Computed values

At the r2SCAN+U level, Al2 Ca1 F4 H2 Mn1 Na2 O10 P2 (P-1) shows a hole effective mass m_h* at 7° to the [1−10] axis of 15 m_0.
According to r²SCAN, B4 F1 K1 O6 (Cc) has a hole effective mass along b of 4.1 m_0 and an effective mass of holes at 2° to the a-axis of 12 m_0.
At the r2SCAN+rVV10 level, Cs2RbScBi2 (Ibam) shows a m_h* (∥ c) of 0.34 m_0, a hole effective mass along [100] of 0.80 m_0 and a hole effective mass along b of 9.3 m_0.
At the r²SCAN level, P2Te2O9 (Cc) shows a hole effective mass along b of 2.6 m_0, a hole effective mass m_h* at 11° to the [101] axis of 3.3 m_0 and a hole effective mass m_h* at 21° to the [10−1] axis of 5.0 m_0.
At the r2SCAN+rVV10 level, C16H14OS (Pc) shows a hole mass 6° off the bc-plane normal of 5.7 m_0, a hole effective mass along b of 15 m_0 and a hole effective mass m_h* at 6° from [001] of 16 m_0.
According to r2SCAN+U, Co1 F6 Li6 O1 (C2/m) has a hole effective mass along b of 1.6 m_0 and a m_h* (∥ c) of 1.9 m_0.
According to r2SCAN+U, Br6 Ga1 Li1 U1 (P-31c) has an effective mass of holes in the a–b plane of 1.1 m_0 and a m_h* (∥ c) of 0.86 m_0.
According to r2SCAN+rVV10, C11H13N5NiOS4 (P21) has a hole effective mass along [100] of 9.0 m_0 and a hole effective mass along b of 30 m_0.
According to r2SCAN+rVV10, In2 Se3 Zr1 (P21/m) has a m_h* (∥ c) of 0.18 m_0, a hole effective mass along b of 0.84 m_0 and a m_h* normal to the bc plane of 0.89 m_0.
According to r²SCAN, N3 P1 Sr2 (Cmcm) has a m_h* (∥ c) of 0.67 m_0 and a hole effective mass along b of 0.85 m_0.
At the r²SCAN level, Cu2 Dy1 Gd1 O2 Se2 (P4mm) shows an effective mass of holes in the a–b plane of 0.62 m_0 and a m_h* (∥ c) of 3.0 m_0.
According to r²SCAN, germanium(IV) sulfate (Ge(SO4)2) (R3) has an effective mass of holes in the a–b plane of 16 m_0 and a m_h* (∥ c) of 11 m_0.
According to r2SCAN+rVV10, SrCeAgSe2S (Cmcm) has a hole effective mass along [100] of 36 m_0.
According to r2SCAN+rVV10, As1 Cu1 Te2 (Pnma) has a hole effective mass along b of 0.34 m_0, a m_h* (∥ c) of 0.74 m_0 and a hole effective mass along [100] of 1.9 m_0.
According to r2SCAN+rVV10, Ag2 Bi2 Na1 Rb3 (Pm) has a hole effective mass at 3 degrees from the direction perpendicular to the ab plane of 1.6 m_0, a hole effective mass along b of 2.6 m_0 and an effective mass of holes at 3° to the a-axis of 5.2 m_0.
At the r²SCAN level, F4 Li1 O1 V1 (P21/c) shows a hole effective mass along b of 7.7 m_0 and a hole mass 31° off the bc-plane normal of 44 m_0.